compound	symmetry	system	theory	remark	formation energy E_f [eV]
ZrTa2Al4	I4/mmm	neutral Al-on-Zr antisite defect, 28-atom cell, chemical potentials of the pure elements	HSE06 hybrid DFT	doubtful: it includes the strain energy of another functional's geometry	3.19
Ir3Ni	P4/mmm	neutral Ir vacancy defect (next to 12 Ir), 32-atom supercell, Ir-rich conditions	DFT (PBEsol)	-	2.11
Na16Ba6N	Im-3m	neutral Ba-on-Na antisite defect (8-fold site), 46-atom cell, chemical potentials of the pure elements	DFT-LDA	doubtful: it includes the strain energy of another functional's geometry	0.13
LaSc3Al8	P3m1	neutral La-on-Sc antisite defect (next to 12 Al, 3 La and 1 Sc), 36-atom cell, chemical potentials of the pure elements	optB86b-vdW	doubtful: it includes the strain energy of another functional's geometry	-0.04
In3Al3As4Sb2	C222	neutral Sb vacancy defect, 24-atom cell, chemical potentials of the pure elements	r2SCAN meta-GGA	doubtful: it includes the strain energy of another functional's geometry	2.86
Pb4Sn3Te7	P-1	neutral Te vacancy defect (next to 2 Pb and 4 Sn), 28-atom cell, chemical potentials of the pure elements	DFT (PBEsol)	-	2.11
CaH2O2-II	-	neutral O vacancy defect (5-fold site), 40-atom cell, chemical potentials of the pure elements	r2SCAN+D3(BJ)	doubtful: it includes the strain energy of another functional's geometry	4.31
Ba2ZrTiO6	Fm-3m	neutral Ba-on-Ti antisite defect, 40-atom cell, chemical potentials of the pure elements	r2SCAN+SOC	doubtful: it includes the strain energy of another functional's geometry	10.54
Pt2Ni3B2	C2/m	neutral B vacancy defect, 35-atom cell, chemical potentials of the pure elements	DFT (PBEsol)	-	1.29
InAlPAs	R3m	neutral Al-on-As antisite defect (next to 3 Al and 1 In), 32-atom cell, chemical potentials of the pure elements	DFT-LDA	doubtful: it includes the strain energy of another functional's geometry	2.87
Fe6CoPtNi4	Cm	neutral Ni-on-Fe antisite defect (site 2 of 6), 36-atom cell, chemical potentials of the pure elements	DFT (PBEsol)	-	-0.04
Mg3AuZn8	Cm	neutral Au-on-Zn antisite (site 3 of 4), 36-atom cell, from the pure elements	r2SCAN-L	doubtful: it includes the strain energy of another functional's geometry	-0.60
CsKIn2Pb2	P4mm	neutral K vacancy defect, 24-atom cell, chemical potentials of the pure elements	DFT (PBEsol)	-	1.27
La2Zn7Ga	P-4m2	neutral Zn vacancy (site 2 of 5), 30-atom cell, from the pure elements	DFT (PBEsol)	-	1.13
Cs2BaThS4	P2/m	neutral Ba vacancy defect, 32-atom cell, chemical potentials of the pure elements	HSE06 hybrid DFT	doubtful: it includes the strain energy of another functional's geometry	8.29
Sc2GaAl5N8	Cm	neutral Al vacancy defect (site 3 of 4), 32-atom cell, chemical potentials of the pure elements	r2SCAN meta-GGA	doubtful	9.06